Compound  Symmetry  Case  Method  Result  experiment
InGa4NAs4  Cm  -  PBEsol  volume 20.8 Å^3/atom  -
InGa5N5Sb  P3m1  point defect As(N) (site 3 of 5), 1 in every 15 substituted  r²SCAN  average DOS within approximately ±0.4 eV of the Fermi level 0.117 states/eV per atom  -
zinc-blende cadmium sulfide  F-43m  -  HSE06  a 5.886 Å  a = 5.833 Å (zincblende)
La2TeH4  R-3m  -  HSE06  calculated widest DOS gap near the Fermi level EF 2.582 eV; calculated HOMO-LUMO energy gap ΔEHL 2.582 eV  -